First-principles data

ScTaO4 (scandium orthotantalate) in P2/m, No. 10 was studied in r2SCAN+D3(BJ), where its lattice parameter a equals 4.570 Å, its unit-cell parameter b equals 3.133 Å, its c lattice constant equals 5.492 Å, its calculated density equals 6.122 g cm⁻³, its average nearest-neighbour interatomic distance equals 2.004 Å and its cell angle beta (conventional cell) equals 90.51 deg.
Within DFT-PBEsol, MnFeNi6 in P4/mmm, No. 123 is found to have a lattice parameter a of 3.500 Å and a c lattice constant of 7.002 Å.
Within DFT (r2SCAN), a hafnium-for-scandium substitution (HfSc) in Sc2RuBi in P4/mmm, No. 123 (1-in-16 replacement) is found to have a lattice parameter a of 3.264 Å, a c lattice constant of 7.936 Å, a mean distance between the dopant and its 13 nearest neighbours of 3.116 Å and a ΔV_atom/V_atom of 0.002 %.
A lead-for-tin substitution (PbSn) in ordered Sn0.2Ge0.8S0.2Se0.8 in R3m, No. 160 (1-in-4 replacement) was studied in DFT-PBEsol, where its lattice parameter a equals 3.944 Å, its c lattice constant equals 49.86 Å, its mean distance between the dopant and its 3 nearest neighbours equals 2.810 Å and its ΔV_atom/V_atom equals 0.417 %.
Within HSE06+D3, CaMgP2Se6 in R3, No. 146 is found to have a lattice parameter a of 6.577 Å, a c lattice constant of 20.85 Å, a calculated density of 3.827 g cm⁻³, an average nearest-neighbour interatomic distance of 2.320 Å and a mean nearest-neighbour distance of Se of 2.187 Å.
Within DFT (r2SCAN), a cadmium-for-gallium substitution (Cd_Ga) (next to 8 Ir and 4 V) in VIr4Ga3 in C2/m, No. 12 (1-in-12 replacement) is found to have a lattice parameter a of 5.717 Å, a unit-cell parameter b of 5.715 Å, a c lattice constant of 7.443 Å, a mean distance between the dopant and its 12 nearest neighbours of 2.759 Å and a ΔV_atom/V_atom of 1.042 %.
Zn2SeTe in P3m1 was studied in DFT (r2SCAN), where its lattice parameter a equals 4.163 Å and its c lattice constant equals 6.837 Å.
Within DFT (r2SCAN), Au substituting for Pt in LaPtPdGa2 in Cmme (1 in 6) is found to have a lattice parameter a of 6.098 Å, a unit-cell parameter b of 6.439 Å, a c lattice constant of 10.03 Å, a mean distance between the dopant and its 5 nearest neighbours of 2.623 Å and a ΔV_atom/V_atom of 0.570 %.
V4AuSiC2 in P-6m2, No. 187 was studied in DFT (r2SCAN), where its lattice parameter a equals 2.947 Å, its c lattice constant equals 12.58 Å, its calculated density equals 7.951 g cm⁻³, its average nearest-neighbour interatomic distance equals 2.175 Å and its separation of the closest pair of atoms equals 1.993 Å.
L12 CrCo3 was studied in DFT (r2SCAN), where its lattice parameter a equals 3.515 Å, its calculated density equals 8.751 g cm⁻³, its average nearest-neighbour interatomic distance equals 2.485 Å and its mean bond length at the Co site for 12-fold coordination equals 2.485 Å.
An antimony-for-phosphorus substitution (SbP) in Rb2K2HgP2 in R-3m, No. 166 (1-in-8 replacement) was studied in DFT (r2SCAN), where its lattice parameter a equals 5.784 Å, its c lattice constant equals 28.40 Å, its mean separation between the doped site and its nearest neighbour (NN) equals 2.654 Å and its ΔV_atom/V_atom equals 2.962 %.
Within DFT (r2SCAN), Si substituting for Al in SrAl2P2 in P63/mmc (1 in 12) is found to have a lattice parameter a of 3.889 Å, a c lattice constant of 17.19 Å, a mean distance between the dopant and its 4 nearest neighbours of 2.399 Å and a ΔV_atom/V_atom of -1.154 %.
TaVMn2Ir2Al2 in P-4m2, No. 115 was studied in DFT (r2SCAN), where its lattice parameter a equals 4.228 Å and its c lattice constant equals 5.990 Å.
Within DFT (r2SCAN), a nickel-for-tantalum substitution (NiTa) in anti-CdI2-type ditantalum carbide (1-in-18 replacement) is found to have a lattice parameter a of 3.098 Å, a c lattice constant of 4.920 Å, a mean distance between the dopant and its 3 nearest neighbours of 2.159 Å and a ΔV_atom/V_atom of -1.229 %.
Cd3SeTe2 in P63mc was studied in DFT (r2SCAN), where its lattice parameter a equals 4.537 Å and its c lattice constant equals 22.26 Å.
A cadmium-for-palladium substitution (CdPd) in La4PdAg3 in P4/mmm, No. 123 (1-in-4 replacement) was studied in DFT (r2SCAN), where its lattice parameter a equals 3.787 Å, its c lattice constant equals 15.17 Å, its mean distance between the dopant and its 8 nearest neighbours equals 3.326 Å and its ΔV_atom/V_atom equals 0.929 %.
NbCu2 in P6/mmm was studied in DFT (r2SCAN), where its lattice parameter a equals 4.262 Å and its c lattice constant equals 2.572 Å.
Nb5GaSb2 in C2/c, No. 15 was studied in DFT-PBEsol, where its lattice parameter a equals 11.71 Å, its unit-cell parameter b equals 10.50 Å and its c lattice constant equals 5.180 Å.
Within DFT (r2SCAN), Cd2SnS2Se in P3m1 is found to have a lattice parameter a of 3.998 Å and a c lattice constant of 9.780 Å.
Within DFT (r2SCAN), a nitrogen-for-carbon substitution (NC) (site 7 of 8) in TaSi7C8 in R3m, No. 160 (x_N = 3.12%) is found to have a lattice parameter a of 3.105 Å, a c lattice constant of 62.01 Å, a mean distance between the dopant and its 4 nearest neighbours of 1.945 Å and a ΔV_atom/V_atom of -0.287 %.
Within DFT (r2SCAN), a copper-for-zinc substitution (CuZn) in Be2ZnTe3 in Cc, No. 9 (1-in-6 replacement) is found to have a lattice parameter a of 7.103 Å, a unit-cell parameter b of 12.28 Å, a c lattice constant of 7.082 Å, a mean distance between the dopant and its 4 nearest neighbours of 2.563 Å and a ΔV_atom/V_atom of -0.831 %.
A chlorine-for-selenium substitution (ClSe) (next to 2 Cd and 4 Mg) in Mg2Cd4S3Se3 in P2/m, No. 10 (1-in-6 replacement) was studied in DFT (r2SCAN), where its lattice parameter a equals 6.778 Å, its unit-cell parameter b equals 3.900 Å, its c lattice constant equals 9.535 Å, its mean distance between the dopant and its 6 nearest neighbours equals 2.838 Å and its ΔV_atom/V_atom equals 0.541 %.
A tantalum-for-tungsten substitution (TaW) (next to 6 S) in ordered W0.5Mo0.5S1.25Te0.75 in P3m1, No. 156 (1-in-6 replacement) was studied in r2SCAN+rVV10, where its lattice parameter a equals 3.318 Å, its c lattice constant equals 25.94 Å, its mean distance between the dopant and its 6 nearest neighbours equals 2.470 Å and its ΔV_atom/V_atom equals 0.298 %.
Within DFT (r2SCAN), Cd substituting for Zn in Cu4Zn3 in R-3 (1 in 12) is found to have a lattice parameter a of 10.95 Å, a c lattice constant of 5.068 Å, a mean distance between the dopant and its 8 nearest neighbours of 2.658 Å and a ΔV_atom/V_atom of 1.987 %.